With r2SCAN, we obtain for N on Si's site with added H near the SiO2/Si(001) interface, model 3 (0.8 Å from interface 1 on the amorphous SiO2 side) (remark: one site in one model; one charge is only metastable; the passivant doesn't stay bonded at the defect; its depth differs with its charge; the same calculation in HSE06 missed its lab check) an E(+2/0) − EV, with EV of Si of -0.86 eV and an E(+1/0) − EV, with EV of Si of -1.74 eV. Calculations on a Si vacancy with added 2 H near the interface of HfO2 on Si(001) (3.1 Å into the Si from interface 1, the upper (001) face of Si against HfO2) with r2SCAN (remark: one site in one model; a metastable level in HSE06; the passivant doesn't stay bonded at the defect; includes a wider rearrangement of the stack; its rebonding leaves an atom further out short of a bond; its depth differs with its charge; the same calculation in HSE06 missed its lab check) yield an E(+4/+3) − EV, with EV of Si of 0.18 eV. Calculations on a Si dangling bond (backed by three Si, a centre of the Pb family) with added SH near the interface of Si4O5N2 on (001) silicon (d_int = 0.9 Å (in Si, from interface #1)) with HISS (remark: one site in one model; one charge is only metastable; a lower structure may be missing; the passivant also bonds to other atoms; the same calculation in HSE06 missed its lab check) yield an E(+1/0) − EV, with EV of Si of -1.61 eV.